Formula & Space group & Functional & Energy gain of the most stable spin configuration, collinear or otherwise, over ferromagnetic alignment [meV per magnetic atom] \\
\hline
orthorhombic Ni₃(AsO₄)₂ & - & r2SCAN+U & 6 \\
LuNiO3 & Pnma & r2SCAN & 0.0 \\